| crystal | case | functional | remark | result |
|---|---|---|---|---|
| fcc caesium | structure optimized with r2SCAN | HSE06 + Boltzmann transport with a constant relaxation time | the same calculation in r2SCAN missed its lab check on Hall coefficients for a constant mean free path | initial slope dρ_H/dB of the ordinary Hall resistivity at 295 K (negative if electron-like) -7.33 ×10⁻¹⁰ m³/C |
| (2×1)-reconstructed Si(001) slab with the remaining surface sites capped by Cl atoms | reaction Ge2H6(g) → Ge2H5* + H* (dissociative adsorption) at the two atoms of one dimer (bare Si and bare Si), 2.36 nm² surface cell | transition-state theory on rev-vdW-DF2//r²SCAN+rVV10 | r2SCAN+rVV10 missed its lab check on barriers | log10 of the rate constant (s⁻¹) for reaction from the adsorbed state at 1000 °C 11.8 |
| amorphous TiO2 | one He atom, at one cell's bottleneck, in a ring of 6 Ti and 6 O atoms, centred 1.34 Å from the nearest atom of the undisturbed glass, closest contact He to O 2.02 Å, at the transition state | r²SCAN+rVV10 | a learned potential made the glass; bonds of the glass change | maximum guest harmonic frequency in the frozen-host approximation 680 1/cm; 2nd highest harmonic vibrational wavenumber of the guest in the rigid glass 400 1/cm |
| amorphous In-Ga-Zn oxide (In:Ga:Zn = 1:1:2) | In atom (bonded to 6 O at 2.01 to 2.41 Å), defect-free, quenched sample 5 | DFT-r2SCAN | such values missed their lab check, which had only other elements; a learned potential made the glass; the sign means little, as η is near 1 | ¹¹⁵In nuclear quadrupole coupling constant (C_Q) 282 MHz; EFG tensor asymmetry 0.97 |
| the gas-phase dissociative ionization e⁻ + AlMe2(NH2) → AlMe(NH2) + CH3⁺ + 2 e⁻ | - | PBE0-D3(BJ)//ωB97X-D3(BJ) | not checked against measurements | thermodynamic threshold energy at 0 K 13.42 eV |
| reduced-density amorphous InGaZnO4 (ρ = 5.24 g cm⁻³) | Ga atom (neighbours O at 1.82, 1.84 and 1.87 Å; H at 1.61 Å; nearest metal Ga at 3.04 Å; 1.61 Å from the defect) at an O vacancy holding two H (charge 0; as two H on metals; the missing O was bonded to 2 In and 1 Ga; nearest metals Ga at 1.8 Å, In at 2.3 Å, In at 2.4 Å, Ga at 3.2 Å and Ga at 3.4 Å) | LAK on r²SCAN geometries | such values missed their lab check; a learned potential made the glass | ⁷¹Ga QCC (C_Q) 12.4 MHz; EFG tensor asymmetry 0.22 |
| polar orthorhombic (Pca21) HfO2 with 50% Zr on the cation sites, the dopants filling adjacent cation planes in turn, normal to the b axis | uniform P → −P switching, O through the cation planes via Pbcm, unstressed Hf16Zr16O64 cell | r²SCAN+rVV10 | - | mean anion displacement relative to the cations 0.693 angstrom; average dynamical charge per anion along the switching path -2.03 e |
| gas-phase dissociative electron attachment e⁻ + AlMe2(NHtBu) → AlMe(NHtBu) + CH3⁻ | - | B2GP-PLYP-D3(BJ)//ωB97X-D3(BJ) | not checked against measurements | thermodynamic threshold energy at 0 K 3.51 eV |